{"formula": "La2NiZnO6", "sg": "C2/m", "case": "neutral H interstitial, 40-atom cell", "xc": "DD-r2SCANH", "remark": "doubtful", "theoretical maximum gap around the Fermi energy [eV]": 1.217}